First-principles data

beta-HgS in F-43m, +2.4% uniaxial strain along [110] / Stillinger-Weber (force field) / strain energy: 2.996 meV per atom / stress along the uniaxial loading direction (positive for tension): 1.597 GPa
cubic NbPt in Pm-3m / r2SCAN-L / cell volume per atom: 17 Å^3/atom
Pb3CdS2Se2 in R-3m / DFT (r2SCAN) / ΔEf: -0.7 eV atom⁻¹
cubic MgIrRhAl in F-43m, +3% biaxial strain in the (001) plane / DFT (LDA) / cell volume per atom: 14 Å^3/atom
cubic CS2 in Pa-3 / mTASK / calculated band-gap energy: 0.0 eV
trigonal ZrV3S5Te3 in P3m1 / r2SCAN+D3(BJ) / ΔEf: -0.9 eV atom⁻¹
tetragonal MnFe3Pd in I4mm / vdW-DF-C09 / magnetization M: 2.1 μ_B/atom
rhombohedral InGaMgSe4 in R3m / DFT (r2SCAN) (remark: doubtful: the gap is so narrow that the bands may be crossed or inverted) / calculated direct band gap: 0.107 eV
Ag4C4N4Te3S in Pm, +3% biaxial strain in the (001) plane / DFT (PBEsol) / largest Ag–ligand distance in the first coordination shell: 2.181 angstrom / lattice strain Δd/d0 of the (001) planes: 0.545 %
montroydite (HgO) in Pnma, -2.4% biaxial strain in the (010) plane, other dimensions held / r2SCAN+D3(BJ) / strain energy: 11.21 meV per atom / mean in-plane stress (negative in compression): -4.676 GPa
Zr2NiPt in Pmc21 / hybrid DFT (HSE06) / ΔEf: -0.8 eV atom⁻¹
ZrRhAl5 in P4/mmm, -2.4% biaxial strain in the (100) plane / SevenNet-l3i5 (machine-learned potential) / strain energy: 12.55 meV per atom / mean in-plane stress (negative in compression): -5.001 GPa
tetragonal Ba2GaO3Br in P4/nmm, at 6 GPa / hybrid DFT (HSE06) / cell volume per atom: 17 Å^3/atom
cubic Cu3AsSe4 in P-43m, -3% uniaxial strain along [001] / HSEsol / calculated band-gap energy: 0.0 eV [experiment: unstrained Cu3AsSe4 (I-42m): band gap = 0.88 eV (298 K)]
Ba2MnZn2As2O2 in I4/mmm, spins alternating (101) planes / N12 (remark: doubtful: it includes the strain energy of another functional's geometry) / energy difference ΔE with respect to the ferromagnetically initialised state: 36.51 meV per Mn atom
tetragonal CuTlTe2 in P-4m2 / BEEF-vdW / ΔEf: -0.1 eV atom⁻¹ [experiment: CuTlTe2 (phase not stated): formation enthalpy = -72.6 kJ/mol (298 K, EMF)]